Calculated properties

According to DFT-PBEsol, the point defect $\mathrm{S_{F}}$ in AlMnTlF$_6$ [P312, no. 149] (1/18 substitution) has a ΔE$_{sub}$ of 3.82 eV.

According to optB86b-vdW, Be substituting for Ge in Hf3Ge2 [P4/mbm] (1 in 12) (remark: doubtful: it includes the strain energy of another functional's geometry) has a ΔE$_{sub}$ of 1.39 eV.

According to DFT-PBEsol, the point defect $\mathrm{Al_{Zn}}$ (site 1 of 2) in Zn$_6$Ag$_6$Sr [C2/m, no. 12] (1/12 substitution) has a ΔE$_{sub}$ of -0.12 eV.

At the DFT-HSE06 level, the point defect $\mathrm{Ga_{Zn}}$ (site 1 of 5) in Zn$_5$MgSeTe$_5$ [P1, no. 1] (1/10 substitution) (remark: doubtful: it includes the strain energy of another functional's geometry) shows a ΔE$_{sub}$ of 1.39 eV.

At the BEEF-vdW level, the point defect $\mathrm{Ge_{Al}}$ (site 4 of 4) in Al$_8$Mg$_3$Ca [P3m1, no. 156] (1/24 substitution) (remark: doubtful: it includes the strain energy of another functional's geometry) shows a ΔE$_{sub}$ of 0.06 eV.

At the PET-MAD-S 1.6 (machine-learned potential) level, In substituting for Ag (site 1 of 7) in NiAg11Sn4 [Pmm2] (1 in 22) shows a ΔE$_{sub}$ of 0.29 eV.

According to PET-OMAD-S (machine-learned potential), Zn substituting for Ga (4-fold site) in La2Pd4Ga3Si [C222] (1 in 9) (remark: doubtful: it relaxed to a cell whose proportions differ from the given one's by over 8%) has a ΔE$_{sub}$ of 0.20 eV.

At the DFT-HSE06 level, the point defect $\mathrm{Fe_{Ta}}$ in M-type TaLuO$_4$ (1/4 substitution) (remark: doubtful: it includes the strain energy of another functional's geometry) shows a ΔE$_{sub}$ of 8.70 eV.

At the SOGGA level, the point defect $\mathrm{Pt_{Pd}}$ in CuPd$_3$Ba$_8$ [R$\bar{3}$m, no. 166] (1/6 substitution) (remark: doubtful: it includes the strain energy of another functional's geometry) shows a ΔE$_{sub}$ of -0.60 eV.

At the GAM level, the point defect $\mathrm{Cl_{S}}$ (next to 4 Mg) in Cd$_3$Mg$_3$S$_2$Se$_4$ [P3m1, no. 156] (1/8 substitution) (remark: doubtful: it includes the strain energy of another functional's geometry) shows a ΔE$_{sub}$ of 0.72 eV.

At the DFT-r2SCAN level, Fe substituting for As in Cu3AsSe4 [I-42m] (1 in 4) shows a ΔE$_{sub}$ of -0.71 eV.

According to r2SCAN+rVV10, Fe substituting for Ni in CoNiCuAl3 [P4mm] (1 in 4) (remark: doubtful: it includes the strain energy of another functional's geometry) has a ΔE$_{sub}$ of 0.89 eV.

At the DFT-PBEsol level, the point defect $\mathrm{Cd_{Ag}}$ (next to 6 Ag and 6 Pt) in Ag$_3$Pt$_2$ [R$\bar{3}$m, no. 166] (1/21 substitution) shows a ΔE$_{sub}$ of -0.58 eV.

According to DFT-HSE06, the point defect $\mathrm{As_{C}}$ (site 2 of 2) in AgC$_2$N$_3$ [Pnma, no. 62] (1/16 substitution) (remark: doubtful: it includes the strain energy of another functional's geometry) has a ΔE$_{sub}$ of 2.42 eV.

At the r2SCAN+D3(BJ)-ATM level, the point defect $\mathrm{Te_{Cl}}$ in RbGeF$_2$Cl [P2$_1$/m, no. 11] (1/6 substitution) shows a ΔE$_{sub}$ of 3.13 eV.

According to PET-OMAD-S (machine-learned potential), the point defect $\mathrm{Sc_{Ca}}$ (next to 4 As and 6 Pt) in PtCaAs [Pmc2$_1$, no. 26] (1/8 substitution) has a ΔE$_{sub}$ of -0.36 eV.

At the r2SCAN+D3(BJ) level, the point defect $\mathrm{P_{As}}$ in beta-As$_2$Te$_3$ (1/14 substitution) shows a ΔE$_{sub}$ of 0.42 eV.

At the DFT-PBEsol level, the point defect $\mathrm{Hf_{Zr}}$ in RhZr$_4$Ge [I422, no. 97] (1/16 substitution) shows a ΔE$_{sub}$ of 0.09 eV.

According to DFT-HSE06, the point defect $\mathrm{Te_{Nb}}$ in NbLaBa$_2$O$_6$ [C2/m, no. 12] (1/4 substitution) (remark: doubtful: it includes the strain energy of another functional's geometry) has a ΔE$_{sub}$ of 7.44 eV.

According to DFT-r2SCAN, the point defect $\mathrm{Ga_{Pd}}$ in SnPdSe$_3$ [C2/m, no. 12] (1/6 substitution) (remark: doubtful: it includes the strain energy of another functional's geometry) has a ΔE$_{sub}$ of 0.36 eV.

At the r2SCAN+D3(BJ)-ATM level, the point defect $\mathrm{Cu_{Zn}}$ in Zn$_2$Au$_3$Ti [P4/mmm, no. 123] (1/8 substitution) shows a ΔE$_{sub}$ of 0.35 eV.

According to DFT-r2SCAN, the point defect $\mathrm{Sb_{Sn}}$ in Sn$_3$La$_4$ [I$\bar{4}$3d, no. 220] (1/12 substitution) has a ΔE$_{sub}$ of -0.95 eV.

According to r2SCAN+D3(BJ)+SOC, La substituting for Hf in HfSe3 [P21/m] (1 in 8) (remark: doubtful: it includes the strain energy of another functional's geometry) has a ΔE$_{sub}$ of -0.32 eV.

At the PET-OMAD-S (machine-learned potential) level, the point defect $\mathrm{Li_{Zn}}$ (next to 4 Ta and 8 Zn) in Zn$_2$CuTa [P4mm, no. 99] (1/16 substitution) shows a ΔE$_{sub}$ of 0.29 eV.

According to r2SCAN+SOC, the point defect $\mathrm{Zn_{Ga}}$ in GaRu$_4$Sc$_5$ [P4/mmm, no. 123] (1/4 substitution) (remark: doubtful: it includes the strain energy of another functional's geometry) has a ΔE$_{sub}$ of 0.48 eV.

At the DFT-PBEsol level, the point defect $\mathrm{P_{Sb}}$ in BaMg$_2$SbBi [P3m1, no. 156] (1/9 substitution) shows a ΔE$_{sub}$ of -0.11 eV.

At the DFT-r2SCAN level, the point defect $\mathrm{Ga_{Sn}}$ in ordered Sr$_{0.5}$Ca$_{0.5}$Pd$_2$Sn [P$\bar{6}$m2, no. 187] (1/8 substitution) shows a ΔE$_{sub}$ of 0.12 eV.

According to DFT-r2SCAN, Ga substituting for B in ZrCo2BSi [I4mm] (1 in 5) has a ΔE$_{sub}$ of 1.13 eV.

According to DFT-PBEsol, the point defect $\mathrm{Pb_{Ge}}$ in cristobalite-type GeO$_2$ [P4$_1$2$_1$2, no. 92] (1/8 substitution) has a ΔE$_{sub}$ of 3.42 eV.

According to DFT-r2SCAN, the point defect $\mathrm{Cu_{Pd}}$ in PdVNb$_6$ [I4/mmm, no. 139] (1/4 substitution) has a ΔE$_{sub}$ of 1.00 eV.

At the PET-OMat-S (machine-learned potential) level, the point defect $\mathrm{Se_{P}}$ in ZnRbP [P$\bar{6}$m2, no. 187] (1/12 substitution) shows a ΔE$_{sub}$ of -0.77 eV.

According to WC, the point defect $\mathrm{Ge_{Nb}}$ in NbTe$_4$ [C2/c, no. 15] (1/6 substitution) (remark: doubtful: it includes the strain energy of another functional's geometry) has a ΔE$_{sub}$ of 2.50 eV.